Calculated properties

r2SCAN on HSE06 geometries predicts that the complex formed by nitrogen at a substitutional site and indium at a substitutional site (NGe–InGe) in diamond-cubic Ge [Fd-3m, no. 227] (at the measured lattice, charge -1, spin 1/2, about C3v symmetry, nucleus: Ge with 4 Ge at 2.45 to 2.47 Å, 6.36 Å from the atom with the most spin, mean of 6 alike) (remark: the cell is far too small for this state; sensitive to the k-mesh; the isotropic part lacks core polarization) has an a$_{iso}$(⁷³Ge) of -17.7 MHz and a ⁷³Ge dipolar hyperfine constant T (A∥ = a$_{iso}$ + 2T) of -0.45 MHz.
HSE06-D3(BJ)//r2SCAN+rVV10 predicts that the reaction N-H* + ZrCl4 → N-ZrCl3* + HCl (first ligand exchange) on Si(100)-2×1 slab with one NH$_{2}$ on every dimer atom on one side of the row and one H on every dimer atom on the other (1.18 nm² cell) (remark: r2SCAN+rVV10 missed its lab check on barriers; a higher saddle may lie on the way) has an energy barrier, largest rise from a minimum to a saddle point of 1.12 eV.
LAK + defect scattering theory gives the complex formed by a missing titanium atom and an interstitial carbon atom (V$_\text{Ti}$–C$_\text{i}$) in TiSi [Pnma, no. 62] (in a hole beside the vacant site) (remark: not checked against measurements; only the initial slope, as a whole at.% may add far less) an average residual resistivity per at.% over crystal directions, dilute limit of 109 μΩ cm per at.%.
PBEsol with spin-orbit coupling predicts that a CuInP$_{2}$S$_{6}$-type monolayer of CuInP$_{2}$Se$_{6}$ (at +4% biaxial strain, relaxed from a polar start, dipole pointing up) (remark: not checked against measurements) has a VBM energy at K with the top-side vacuum level set to zero of -5.575 eV and an E$_{CBM}$ at Γ w.r.t. the vacuum above the top surface of -4.855 eV.
DFT (PBEsol) gives a Mn adatom on Rh(110) a shortest adatom–Rh bond length at the global-minimum site of 2.46 Å, an adatom height at the lowest-energy site, relative to the outermost atom of the clean surface of 1.20 Å, a Bader partial charge at the energetically preferred site of 0.61 e and an adatom local spin magnetic moment, magnitude, by Hirshfeld analysis at the energetically most favourable site of 3.97 μ_B.
r2SCAN ΔSCF on r2SCAN+rVV10 geometries gives a C atom (bonded to 2 H and O, and to O of the surface) of intact adsorbed HCHO on amorphous HfO2 with 6.7 OH per nm² (coverage 0.84 per nm²) (remark: its lab check passed, but had no case like this; one small patch, and a learned potential made the glass; at best metastable, as a reacted form is lower; a bond of the surface opens) a C 1s binding energy (referenced to the vacuum level of the adsorbate-free surface, calibrated to one measured line) of 293.09 eV.
r2SCAN meta-GGA predicts that F bound to a monovacancy in Re [P6$_{3}$/mmc, no. 194] (F next to 3 Re) has a minimum F-Re distance of 2.14 Å and a F offset from the closest perfect-lattice Re position (a vacancy) of 0.93 Å.
r2SCAN meta-GGA gives brittle cleavage parallel to the (110) crystallographic plane of TiSi$_{2}$ [Cmcm, no. 63] (C49 structure, axes a < c < b, cut between atomic planes 0.70 Å apart, with Ti outermost on both sides) (remark: r2SCAN probably overstates the clean faces' magnetism) a max. atomic magnetic moment (rigid opening displacement δ = 1.9 Å) of 0.35 μ_B, a max. atomic magnetic moment (rigid opening displacement δ = 2.6 Å) of 0.53 μ_B, a max. atomic magnetic moment (rigid opening displacement δ = 3.6 Å) of 0.63 μ_B and a maximum atomic moment m$_{max}$ in the large-separation limit of rigid cleavage of 0.66 μ_B.
r2SCAN + Kubo-Greenwood on PBEsol geometries predicts that randomly placed interstitial C atoms in CoSi2 [Fm-3m] (2.9 per 100 lattice sites, begun near sites of Co, with those atoms pushed between the sites instead, atoms at rest, averaged over directions) (remark: not checked against measurements) has a residual (zero-temperature) resistivity of 91.4 micro-ohm cm and a residual electrical resistivity normalized by defect concentration of 32 μΩ cm per % of sites.
LDA + Landauer transport gives Mn substituting for Al at the Σ9 (221)[1-10] symmetric tilt grain boundary in CsCl-type RuAl (1.25 solute atoms per nm²) (remark: the same calculation in r2SCAN missed its lab check on pure metals' clean boundaries; the solute hardly binds there; the solute's site lies off the boundary plane; what a magnetic solute adds depends strongly on the functional; may not be converged) a ΔRA relative to the clean boundary of 0.099 fΩ m², a specific resistance of 0.915 fΩ m², a mean reflection coefficient for electrons of 55.8 % and a Landauer conductance per unit cross-sectional area of 0.6093 ×10¹⁵ S/m².
rev-vdW-DF2 predicts that the reaction MoF2* → MoF* + F* on Si-terminated Mo5Si3(110) (remark: this method puts whole depositions too far uphill) has a reaction energy for separately adsorbed reactants and products of -0.46 eV.
HSE06 ΔSCF on r2SCAN geometries predicts that a Ga atom (with a share of the trapped electrons; neighbours O at 1.81, 1.98 and 2.02 Å; nearest metal Ga at 2.32 Å; 2.51 Å from the defect) at an O vacancy holding one H (charge -1; as H on metal; the missing O was bonded to 3 Ga; nearest metals Ga at 1.8 Å, Ga at 1.8 Å, Ga at 2.5 Å, Ga at 3.4 Å and Ga at 3.7 Å) in amorphous Ga-Zn oxide (Ga:Zn = 5:1) (remark: not checked against measurements; a learned potential made the glass; metals trap two of the electrons; without the cell's charged background, about 0.2 eV higher per unit of positive charge) has a XPS chemical shift ΔE$_{b}$ of the Ga 2p level relative to its mean in the defect-free film of -0.68 eV.
LAK on r2SCAN geometries gives a Ga atom (bonded to 4 O; 3.50 Å from the defect) at an O vacancy holding one H (charge +1; as H on metal; the missing O was bonded to 1 In and 2 Ga; nearest metals Ga at 1.6 Å, In at 2.5 Å, Ga at 2.8 Å, Ga at 2.8 Å and In at 3.2 Å) in amorphous In-Ga-Zn oxide (In:Ga:Zn = 2:3:1) (remark: such values missed their lab check; a learned potential made the glass; includes a lasting rearrangement of the glass; the sign means little, as η is near 1) a ⁷¹Ga quadrupole coupling C_Q (eQV_zz/h) of 8.7 MHz.
PBEsol ΔSCF on r2SCAN geometries gives F on O's site next to N on O's site in rhombohedral LaAlO3 [R-3c] (charge 0, atom: Al with 4 O at 1.83 to 1.90 Å, 1 N at 1.88 Å and 1 F at 2.08 Å, 1.9 Å from the defect) (remark: such values missed their lab check, which had only other elements) an Al 2p core-level shift relative to the perfect crystal of -0.21 eV.
r2SCAN+rVV10 predicts that the reaction Sn-O + HBr → Sn-Br + H-O of one molecule with one Sn-O bond in a-SnO$_{2}$ (at one 2.06 Å bond picked as typical, with the attacked Sn bonded to 5 O, and the leaving O to 3 Sn at angles of 119° and 131° to the bond, in the product) (remark: a learned potential made the glass; other bonds change too; the molecule falls apart with no barrier) has a Sn–O distance for the scissile bond (attacked to departing atom) of 3.09 Å, a d(Sn–Br) between the attacked atom and the Br from the molecule of 2.89 Å, an internuclear distance r from the transferred H to the Br of the attacking molecule of 2.42 Å and an O(leaving)–H(transferred) distance of 1.00 Å.
RPBE + harmonic transition-state theory on rescaled rev-vdW-DF2 geometries and vibrations predicts that migration of the N atom deeper into Ru at its (10-11) surface (the most weakly bound atom of an adsorbed layer of 10.6 N atoms/nm² (7 per cell), with the others left on the surface, from its most stable site up to 2.15 Å deep to that 2.15 to 4.3 Å deep) (remark: not checked against measurements) has a log10 k (k in s⁻¹) at 200 °C of -1.4, a log10 k (k in s⁻¹) at 300 °C of 1.1 and a log10 k (k in s⁻¹) at 400 °C of 2.9.
HISS gives the complex formed by carbon-site fluorine and a carbon antisite on the silicon site (FC–CSi) in 4H-SiC (on the hexagonal site of Si and the quasi-cubic site of C, net spin 1 μB at charge +2 and 0 μB at charge +1) (remark: may be a broken-symmetry spin state; such values missed their lab check) a classical (Franck-Condon) emission energy for radiative electron capture at charge +2 of 0.98 eV, a vertical photoionization energy for electron emission from charge state +1 of 2.28 eV, a photon energy of vertical emission on hole capture at charge +1, if radiative of 1.40 eV and an E$_{abs}$ for hole photoemission to the valence band from q = +2 (vertical) of 2.70 eV.
r2SCAN+rVV10 predicts that a shorted capacitor of tetragonal (P4mm) PbTiO3 (001) on SrO-ended SrRuO3(001) and under Pt(001) (17 cation planes thick, ending in TiO2, cubic perovskite SrRuO3 and fcc Pt strained to fit the film, abrupt single-domain model, polarized away from the top interface, planes counted from the interface that the polarization points away from) (remark: not checked against measurements) has a N(E$_{F}$) in cation plane 13 of 0.20 per eV per cation, a N(E$_{F}$) in cation plane 14 of 0.0037 per eV per cation, a N(E$_{F}$) in cation plane 15 of 0.43 per eV per cation, a N(E$_{F}$) in cation plane 16 of 0.0050 per eV per cation and a N(E$_{F}$) in cation plane 17 of 0.31 per eV per cation.
transition-state theory on rev-vdW-DF2//r2SCAN+rVV10 gives the reaction Y-O-H* + InMe3 → Y-O-InMe2* + CH4 (next cycle's ligand exchange; following O-H* + YCp3 → O-Y(C5H5)2* + CpH and then O-Y(C5H5)2* + H2O → O-Y(C5H5)(OH)* + CpH and then O-Y(C5H5)(OH)* + H2O → O-Y(OH)2* + CpH; the grafted Y is bonded to three O and one OH of the surface) on (101) face of α-cristobalite (SiO$_{2}$) bearing 4.9 single silanols (≡Si–OH) per square nanometre (1.63 nm² cell) (remark: r2SCAN+rVV10 missed its lab check on barriers; a surface group had already gained or lost an atom, unlike in the equation; the reference surface relaxed to a lower form; the starting fragment isn't quite the equation's) a decadic logarithm of the unimolecular rate constant (s⁻¹) for reaction of the adsorbed complex at 300 °C of 3.9 and a decadic logarithm of the unimolecular rate constant (s⁻¹) for reaction of the adsorbed complex at 400 °C of 5.2.
PBEsol on rescaled r2SCAN geometries predicts that a free-standing (112) slab, 1.09 nm thick, of NbP [I4$_{1}$md, no. 109] (10 atomic layers, unlike faces with the top one Nb-terminated, with 3.4 H atoms/nm² adsorbed in an ordered layer on the top face) (remark: functionals differ widely on its moments) has a N(E$_{F}$) per atom of the conductor of 0.469 states/(eV atom).
r2SCAN+rVV10//rev-vdW-DF2 gives SiH$_{2}$I$_{2}$* on Si-terminated TaSi$_{2}$(10-12) precovered by N(CH$_{3}$)$_{2}$* at 3.9 nm⁻² (1.53 nm² cell) (remark: the same calculation in rev-vdW-DF2 missed its lab check on clean surfaces; an adsorbed state may be short-lived; it may split as it lands) an E$_{ad}$ (negative = bound) of -0.43 eV.
rev-vdW-DF2 predicts that Ni(iPr-amd)2 adsorbed on Al/Ni-terminated NiAl(110) precovered with 21.9 Ni per nm² (1.64 nm² cell, iPr-amd: N,N'-diisopropylacetamidinate) (remark: this method missed its lab check on clean surfaces) has an E$_{ad}$ (negative = bound) of -4.58 eV.
HSE06 at r2SCAN's lattice gives N on O's site next to Sc on Hf's site in HfZrO4 [Pc] (polar orthorhombic phase, Hf and Zr in alternate (001) planes, charge +2, at a 3-fold site of O, C1 symmetry) an interatomic distance d_N–O from the defect N, averaged over 2 adjacent O atoms of 1.441 Å.
HSE06 hybrid DFT predicts that the complex formed by oxygen-site nitrogen and aluminum-site calcium (NO–CaAl) in alpha-Al$_{2}$O$_{3}$ [R-3c, no. 167] (charge -1, spin 1/2, about C1 symmetry, nucleus: N with 3 Al at 1.86 to 1.96 Å and 1 Ca at 2.31 Å, part of the defect and with the most spin) has an isotropic part of the nitrogen-14 hyperfine tensor of 21.2 MHz, a ¹⁴N anisotropic hyperfine constant b (A∥ = a + 2b) of 39.4 MHz, a ¹⁴N nuclear quadrupole coupling constant of 6.08 MHz, a quadrupole asymmetry parameter of 0.18, a ∫(ρ↑ − ρ↓) dV over the atom's Voronoi cell of 0.853 electrons and an atomic s spin population ρ$_{s}$ (PAW sphere) of 0.019 electrons.
LAK on r2SCAN geometries gives an O atom (bonded to 2 In and 2 Zn at 1.90 to 2.42 Å) in amorphous In-Zn-O with In:Zn = 1:2 (defect-free, quenched sample 7) (remark: such values missed their lab check; a learned potential made the glass) a ¹⁷O NMR quadrupolar coupling parameter C_Q of -2.12 MHz.
r2SCAN meta-GGA gives an O atom (bonded to 1 Ga and 2 Zn; 3.24 Å from the defect) at an O vacancy holding one H (charge -1; as H on metal; the missing O was bonded to 4 Zn; nearest metals Zn at 1.6 Å, Zn at 1.7 Å, Zn at 1.7 Å, Zn at 2.2 Å and Zn at 3.5 Å) in amorphous Ga-Zn-O with Ga:Zn = 1:5 (remark: not checked against measurements; a learned potential made the glass; metals trap two of the electrons, and in HSE06 such forms are almost never as stable as charge +1; without the cell's charged background, about 0.2 eV higher per unit of positive charge; with the core hole its sign may differ) an initial-state O 1s core-level binding energy shift relative to the O average in the defect-free film of -0.34 eV and an initial-state O 1s core-level shift (CLS) from the same atom's binding energy in the pristine structure of -0.17 eV.
rev-vdW-DF2 gives NH$_{2}$ on the Al/Co-terminated (110) surface of CoAl at an initial Al(CH$_{3}$) coverage of 6.6 nm⁻² (0.91 nm² cell) (remark: this method missed its lab check on clean surfaces; the layer rearranges into a higher form than its reference, and a lower one may exist) a formation energy ΔE$_{f}$ with respect to gaseous NH$_{3}$ and H$_{2}$ of 0.11 eV and a change in adsorption energy relative to the clean surface (positive = weaker binding) of 0.73 eV.
PBEsol on HSE06 geometries gives Ti on Al's site in wurtzite AlN [P63mc] (charge 0, spin 1/2, about Cs symmetry, nucleus: Al with 4 N at 1.88 to 1.90 Å, 3.16 Å from the atom with the most spin, mean of 2 alike) a ²⁷Al C$_{Q}$ of 2.09 MHz and a ∫(ρ↑ − ρ↓) dV over the atom's Voronoi cell of 0.011 electrons.
r2SCAN meta-GGA gives interfacial Zr in the Al(111)/Ti-TiN(111) coincidence interface (Ti-terminated TiN) (substituting on the most open Al site, one solute atom per 0.90 nm², matched at 13:12 surface cells, rotated by 16.1°, TiN strained by -1.7% and -1.7%) (remark: not checked against measurements; an idealized interface, with no sites tried inside the TiN; may depend on the cell's size) an energy of the segregated solute minus that of the solute on a substitutional site in bulk Al of 0.64 eV.
TASK predicts that interstitial O near the interface of Al2O3 on Al0.25Ga0.75N(0001) (4.8 Å into the Al0.25Ga0.75N from interface 1, the Ga face, (0001), of Al0.25Ga0.75N against Al2O3, bonded to 2 Al + 2 Ga at charge +2, bonded to 3 Al at charge -2) (remark: one site in one model; a metastable level in HSE06; includes a wider rearrangement of the stack; the defect moves or rebonds away from this site; the same calculation in HSE06 missed its lab check) has an E$_{t}$ − E$_{v}$ (+2/+1), Al$_{0.25}$Ga$_{0.75}$N of 1.02 eV, an E$_{t}$ − E$_{v}$ (+1/0), Al$_{0.25}$Ga$_{0.75}$N of 0.62 eV, an E$_{t}$ − E$_{v}$ (0/-1), Al$_{0.25}$Ga$_{0.75}$N of 2.98 eV and an E$_{t}$ − E$_{v}$ (-1/-2), Al$_{0.25}$Ga$_{0.75}$N of 2.21 eV.
r2SCAN+rVV10 gives germanium-site chromium (CrGe) in Ge$_{4}$Se$_{3}$S [P-1, no. 2] (an ordered alloy, on the 2i site with 1 S + 2 Se neighbours at a mean 2.53 Å) a chromium Bader net charge at a total defect charge of +1 of 1.21 e, a chromium Bader net charge at a total defect charge of 0 of 1.09 e and a chromium Bader net charge at a total defect charge of -1 of 0.94 e.
LDA on r2SCAN+rVV10 geometries gives a freestanding (10-10)-oriented film of wurtzite AlN (P63mc, 6 cation layers thick) (3×2 cell, bare, doped with 1 Y for Al per 92 Å² cell, dopants in the second cation layer) (remark: not checked against measurements) a solution energy (taking up rock-salt YN and giving off wurtzite AlN) of 1.613 eV per Y and a vacuum-level step change ΔΔE_vac (doped minus undoped, dopant side minus opposite side) of -0.23 eV.